DFT results

| formula | symmetry | system | method | remark | result |
|---|---|---|---|---|---|
| a Ge dangling bond (backed by three O) near the interface of GeO2 on Ge(001) | - | 3.7 Å into the amorphous GeO2 from interface 2, total charge 0, reaction: Ge• + HCl → Ge-Cl + H | LC-ωPBE | one path at one site in one model; the released atom ends up bonded, not free; an end point may not be fully relaxed; more than one step, with one saddle converged; not checked against measurements | energy of the transition state relative to the neutral dangling bond alone and HCl in the gas 1.46 eV |
| Y_Hf–V_O complex at the 180° (010) domain wall in orthorhombic Pca2_1 HfO₂ | - | wall: locally Pbca with tetragonal pattern reversed and polar layers in register, charge: +1, defect positions: (0, 0, 0) and (0.25, -0.25, -0.25) in nonpolar parent cell, site: O (CN 3), wall area per complex: 53 Å² | HSE06 on r2SCAN+rVV10 geometries | not checked against measurements; the defect partly reverses its neighbours; the defect changes its form as the wall passes; uncorrected for its images' field, which can attract the wall | size of its energy difference between the two domains 0.103 eV |
| Ru | Fm-3m | intrinsic stacking fault on (111), under 3% compressive strain along the plane's normal, counting the work against that constant stress | r2SCAN meta-GGA | rough | expansion normal to the fault -0.09 Å |
| C on Si's site near the interface of SiO2 on 4H-SiC(1-100) | - | 1.1 Å into the 4H-SiC from interface 1, at a site bonded to 3 C + 1 O | HSE06 hybrid DFT | one site in one model; one charge is only metastable; this method missed its lab check | transition level above valence band of 4H-SiC (+1/0) -0.18 eV; transition level below conduction band of 4H-SiC (+1/0) 3.32 eV; transition level above valence band of amorphous SiO2 (+1/0) 1.97 eV; transition level below conduction band of amorphous SiO2 (+1/0) 5.50 eV; transition level above valence band of 4H-SiC (0/-1) 3.67 eV; transition level below conduction band of 4H-SiC (0/-1) -0.53 eV |
| 4H-SiC | P63mc | Cl on C's site next to a vacancy of Si, 4H polytype, charge +1, spin 1, on the hexagonal site of Si and the quasi-cubic site of C, about Cs symmetry, nucleus: Si with 4 C at 1.83 to 1.91 Å, 1.83 Å from the atom with the most spin, mean of 2 alike | HSE06 hybrid DFT | the isotropic part lacks core polarization | principal ²⁹Si hyperfine value (smallest in size) 13.6 MHz; principal ²⁹Si hyperfine value (middle in size) 13.8 MHz; principal ²⁹Si hyperfine value (largest in size) 14.0 MHz |
| monoclinic-phase HfO₂(010) capacitor with Mo(110) electrodes and 5.6 excess O atoms per nm² | - | Hf atom (bonded to 6 O at 2.02 to 2.19 Å and 1 Mo at 3.65 Å; 2.0 Å from the defect's centre; 3.1 Å into the monoclinic HfO2(010) from the electrode's outer plane) at an O vacancy (1.9 Å into the monoclinic HfO2(010) from the electrode's outer plane) in a stack | r2SCAN ΔSCF | atoms' shifts narrowly missed their lab check; one small model of the interface; the shift's zero is unsure by a few tenths of an eV; the frozen core made Hf's shifts 21% too large in test molecules | core-level Hf 4f binding-energy shift (relative to the mean line 3 to 5.5 Å from the metal in the monoclinic HfO2(010) without the defect) -0.57 eV |
| gas-phase electron-impact dissociative ionization NbO(OH)₂ + e⁻ → O⁺ + Nb(OH)₂ + 2e⁻ | - | - | B2GP-PLYP-D3(BJ)//ωB97X-D3(BJ) | not checked against measurements | thermochemical threshold energy at 0 K 21.06 eV |
| InGaZnO4 | P2/m | Hg on Ga's site, Ga and Zn ordered in rows, charge 0, spin 1/2, about Cs symmetry, nucleus: Zn with 5 O at 1.98 to 2.18 Å, 2.07 Å from the atom with the most spin, mean of 2 alike | HSE06 hybrid DFT | the isotropic part lacks core polarization | isotropic ⁶⁷Zn hyperfine coupling a -7.21 MHz; axial ⁶⁷Zn hyperfine coupling b (A∥ = a + 2b) 0.33 MHz |
| Ga₂O₃ in the amorphous phase | - | Ga atom (bonded to 4 O; 3.84 Å from the defect) at an O vacancy holding one H (charge -1; as H on metal; the missing O was bonded to 3 Ga; nearest metals Ga at 1.1 Å, Ga at 1.6 Å, Ga at 2.5 Å, Ga at 3.1 Å and Ga at 3.4 Å) | HSE06 on r2SCAN geometries | such values missed their lab check; a learned potential made the glass; metals trap two of the electrons, and in HSE06 such forms are almost never as stable as charge +1 | quadrupole coupling C_Q of ⁷¹Ga -12.2 MHz |
| the gas-phase dissociative electron attachment e⁻ + AsH2(SMe) → AsH(SMe)⁻ + H | - | - | PBE0-D3(BJ)//ωB97X-D3(BJ) | not checked against measurements | thermochemical threshold energy at 0 K 1.46 eV |
| amorphous Si₃N₄ with 4.3×10¹⁴ cm⁻² NH₂ and 4.3×10¹⁴ cm⁻² NH | - | reaction [C5H7O2]* + HfCl4 → Cl* + [C5H7O2]HfCl3 at a full inhibitor layer of acetylacetone (enol) (bound by Hacac + NH2* → C5H7O2* + NH3; 3.4 per nm²), less one molecule per cell,, in-plane cell area 1.16 nm², pressure of the gas 10 Pa | transition-state theory on HSE06-D3(BJ)//r2SCAN+rVV10 | not checked against measurements; an unconfirmed saddle; its edge-sharing tetrahedra may be unusually reactive; one patch of a glass that a learned potential made; the slab has a lower form; with estimated vibrations | log10 of the rate constant of the reaction from the adsorbed state in s⁻¹ (250 °C) -7.6 |
| the reaction SiH3Br* → SiH3* + Br* on Si-terminated Mo3Si(110) | - | - | harmonic transition-state theory on optB88-vdW//rev-vdW-DF2 | the same calculation in rev-vdW-DF2 missed its lab check on barriers; it probably has a faster way to split | log10 of the forward rate constant in s⁻¹ (200 °C) 11.1; log10 of the forward rate constant in s⁻¹ (300 °C) 11.3; log10 of the forward rate constant in s⁻¹ (400 °C) 11.5; log10 of the backward rate constant in s⁻¹ (300 °C, per site at unit coverages) 10.5; log10 of the reaction probability per collision from the gas (300 °C) 0.0 |
| Co at the Σ9 (221)[11̄0] symmetric tilt grain boundary in fcc Cu | - | 1.3 solutes per nm² of boundary | DFT (PBEsol) | the same calculation in r2SCAN missed its lab check; the solute's site lies off the boundary plane | segregation energy from its most stable site in bulk Cu (negative if bound) (most stable site) 0.00 eV |
| (Zn, Ta)-codoped w-AlN with Zn on 25% and Ta on 12.5% of cation sites | - | fully relaxed, single Al₃₀Zn₁₂Ta₆N₄₈ SQS, single domain | DFT (PBEsol) | not checked against measurements | elastic constant C11 298 GPa; elastic constant C12 131 GPa; elastic constant C13 112 GPa; elastic constant C33 260 GPa; elastic constant C44 81 GPa |
| tetragonal (P42/nmc) ZrO2 with uncompensated vacancies on 1.56% of the O sites | - | stress-free, Zr32O63 cell | DFT (PBEsol) | the same calculation in r2SCAN+rVV10 missed its lab check | energy relative to the polar Pca21 phase 24.2 meV per formula unit |
| wet-etch step in which aqueous OH⁻ breaks the Sn-O bond of the SnO₂ cluster model Sn(OH)₃-OSn(OH)₃ | - | 1 M etchant, +6 explicit H2O, hydrolytic cleavage | ωB97M-V/SMD//B3LYP-D4 | this method missed its lab check; includes the metal's uptake of water; the metal may hold too few waters; forms with a further bridge, which can be much lower, were left out | Gibbs energy of the reactant complex relative to the separated reactants (25 °C) -166.4 kJ/mol; Gibbs energy of the product complex relative to the separated reactants (25 °C) -129.6 kJ/mol |
| the third transition state in the aqueous cleavage of the Si-Ge bond of Si(OSiH3)(GeH3)2-GeH3 (a cluster model of SiGe under its native oxide) by F⁻ | - | 3 further explicit waters, etchant at 1 mol/L, associative path; at this point: Si-O forms and H transfer | ωB97M-V/SMD//B3LYP-D4 | - | intrinsic atomic orbital charge on the central Si 1.18 e; intrinsic atomic orbital charge on the leaving Ge -0.16 e; Si-O Wiberg bond order (forming bond) 0.41 |
| diamond cubic silicon | Fd3̄m | Ni interstitial migration, path: the lowest for long-range travel, charge 0 | r2SCAN meta-GGA | a rival form or path lies close; this method missed its lab check | lowest principal value of the saddle's elastic dipole less the ground state's orientation average (positive if it expands the crystal) -3.1 eV; middle principal value of the saddle's elastic dipole less the ground state's orientation average (positive if it expands the crystal) -2.3 eV; highest principal value of the saddle's elastic dipole less the ground state's orientation average (positive if it expands the crystal) -2.1 eV |
| the reaction HCHO* → CH2* + O* on Mo(110) | - | - | optB88-vdW//rev-vdW-DF2 | not checked against measurements | reaction energy (each species adsorbed separately) -1.54 eV |
| clean W(110) surface | - | reaction Ru(EtCp)(NC4H4) → C11H12NRu* + H* (by C-H scission; Ru(EtCp)(NC4H4) = (ethylcyclopentadienyl)(pyrrolyl)ruthenium), supercell area of 1.13 nm² | RPBE//r2SCAN+rVV10 | not checked against measurements | reaction energy (from the separated reactants to the adsorbed products) -2.06 eV |
| gas-phase ion-pair formation e⁻ + AlCl2(dmp) → AlCl(dmp)⁺ + Cl⁻ + e⁻ | - | dmp: 3-dimethylaminopropyl | ωB97M-V//ωB97X-D3(BJ) | not checked against measurements | thermochemical threshold energy at 0 K 7.08 eV |
| the gas-phase dissociative electron attachment e⁻ + TiCl(OH) → TiCl + OH⁻ | - | - | r2SCAN-D4//ωB97X-D3(BJ) | not checked against measurements | thermochemical threshold energy at 0 K 3.56 eV |
| isolated system of one neutral chlorine atom and one neutral bromine atom | - | lowest state found, E(AB) − E(A) − E(B) | scalar-relativistic MP2 | not checked against measurements | interaction energy (0.9 Å apart) 169.7 eV; interaction energy (1 Å apart) 112.0 eV; interaction energy (1.1 Å apart) 72.28 eV; interaction energy (1.2 Å apart) 45.52 eV; interaction energy (1.3 Å apart) 27.83 eV; interaction energy (1.4 Å apart) 16.29 eV |
| gaseous Sc(MeCp)3⁺ | - | doublet, cation of: tris(methylcyclopentadienyl)scandium | ωB97X-D3(BJ) | - | zero-point energy 9.227 eV |